Calculated properties

Crystal & Space group & Theory & Remark & Energy of mixing from Bi2SiO5 and Sb2SiO5 in the Cmc21 structure [meV/atom] \\
\hline
Bi3SbSi2O10 & P1 & MACE-MPA-0+D3(BJ) (machine-learned potential) & doubtful: the cell and its end members may not have kept one structure & -5.824 \\